Simulation summary

r2SCAN predicts that SrPtIrO$_6$ (P312, #149) has an average electron effective mass of 7.20 m0.

r2SCAN gives Y$_2$WO$_3$(SeO$_3$)$_3$ (P$\bar{1}$, #2) an average electron effective mass of 8.50 m0.

r2SCAN gives Cs4CdZnPb2 (C2/m) an average electron effective mass of 0.45 m0.

r2SCAN+rVV10 gives C$_4$H$_2$KN$_5$O$_6$ (P2$_1$/c, #14) an average electron effective mass of 7.20 m0.